Computed values

[r²SCAN] tetragonal Pd8In2Te [P4/mmm]: DOS(EF) (with SOC) = 0.27 per eV per atom
[r²SCAN] tetragonal CrFe2Ni [I4/mmm]: total magnetic moment per atom = 0.64 Bohr magnetons per atom